First-principles data

a-InGaZnO4, O atom (bonded to 1 In, 1 Ga and 1 Zn; 2.49 Å from the defect) at interstitial H (charge -1; as a hydroxyl; nearest metals Zn at 2.6 Å, Zn at 2.7 Å, In at 2.7 Å, Ga at 3.1 Å and Ga at 3.3 Å) / LAK on r2SCAN geometries (remark: such values missed their lab check; a learned potential made the glass; metals trap two of the electrons, and in HSE06 such forms are almost never as stable as charge +1; includes a lasting rearrangement of the glass) / NQCC C_Q for ¹⁷O -4.47 MHz